{"compound": "SrNpO2(SeO3)2", "space_group": "P-1", "method": "hybrid DFT (HSE06)", "computed minimum direct energy gap [eV]": 3.18}
{"compound": "SrPd2InSn", "space_group": "P4/nmm", "method": "DFT (r2SCAN)", "crystallographic density D_x [g/cm³]": 7.60}
{"compound": "Ni6ZnAl5", "space_group": "Cmmm", "method": "DFT (r2SCAN)", "C44 [GPa]": 132, "C55 [GPa]": 133, "C66 [GPa]": 30.8}
{"compound": "Au2SnF8", "space_group": "P-1", "method": "r2SCAN+rVV10", "cell volume per atom [Å3/atom]": 14.2}